DFT results

Formula, Symmetry, Theory, Largest Pockels coefficient [pm/V], Largest n3r [pm/V], Largest n3r over the permittivity along the field [pm/V]
Sr₃P₄, Fdd2, r2SCAN and r2SCAN+rVV10, 1.19, 29.6, 2.15